pristine Cu(111), bis(acetylacetonato)dicarbonylruthenium adsorbed on a full inhibitor layer of butanethiol (bound by BuSH → C4H9S* + ½ H2; 6.1 per nm²), supercell area of 1.48 nm² by optB88-vdW//r2SCAN+rVV10 (remark: not checked against measurements) => E_ads of the molecule (negative = bound) -0.63 eV
bare (100) face of TiN, trihydrido(trimethylamine)aluminium adsorbed on a full inhibitor layer of aniline (bound by aniline → C6H6N* + ½ H2; 4.5 per nm²), supercell area of 1.78 nm² by r2SCAN+rVV10 (remark: not checked against measurements; its electronic state is in doubt) => E_ads of the molecule (negative = bound) -0.34 eV
a-HfO2 (6.7 OH/nm²), MoCl5 adsorbed on a full inhibitor layer of trimethoxy(propyl)silane (bound by Si(nPr)(OMe)3 + H* → SiC5H13O2* + CH4O; 2.5 per nm²), supercell area of 1.19 nm² by optB88-vdW//r2SCAN+rVV10 (remark: not checked against measurements; one patch of a glass that a learned potential made) => E_ads of the molecule (negative = bound) -0.83 eV
a-SiO2 (4.1 OH/nm²), dicarbonyl(cyclopentadienyl)cobalt adsorbed on a full inhibitor layer of (dimethylamino)trimethylsilane (bound by SiMe3(NMe2) + H* → SiC3H9* + C2H7N; 2.8 per nm²), less one molecule per cell,, supercell area of 1.45 nm² by optB88-vdW//r2SCAN+rVV10 (remark: not checked against measurements; one patch of a glass that a learned potential made; the slab has a lower form) => E_ads of the molecule (negative = bound) -0.84 eV
pristine W(110), bis(cyclopentadienyl)dimethylhafnium adsorbed on a full inhibitor layer of aniline (bound by aniline → C6H6N* + ½ H2; 2.7 per nm²), less one molecule per cell,, supercell area of 1.48 nm² by r2SCAN+rVV10 (remark: not checked against measurements) => E_ads of the molecule (negative = bound) -1.09 eV
amorphous Al2O3 with an OH density of 7.2 per nm², holding the product of O-H* + MoOF4 → O-MoOF3* + HF, H2 adsorbed, supercell area of 1.11 nm² by optB88-vdW//r2SCAN+rVV10 (remark: not checked against measurements; one patch of a glass that a learned potential made; the slab has a lower form) => E_ads of the molecule (negative = bound) -0.10 eV
pristine Ru(0001), H2 adsorbed on a full inhibitor layer of butanoic acid (bound by nPrCOOH → C4H7O2* + ½ H2; 6.3 per nm²), supercell area of 1.57 nm² by RPBE//r2SCAN+rVV10 (remark: r2SCAN+rVV10 missed its lab check on layers' densities and losses) => E_ads of the molecule (negative = bound) 0.10 eV
non-crystalline Si3N4 with 4.3 surface NH2 and 4.3 surface NH per square nanometer, bis(ethylcyclopentadienyl)ruthenium adsorbed on a full inhibitor layer of pinacolborane (bound by HBpin + H* → BC6H12O2* + H2; 1.7 per nm²), less one molecule per cell,, supercell area of 1.16 nm² by optB88-vdW//r2SCAN+rVV10 (remark: not checked against measurements; one patch of a glass that a learned potential made; the slab has a lower form) => E_ads of the molecule (negative = bound) -1.49 eV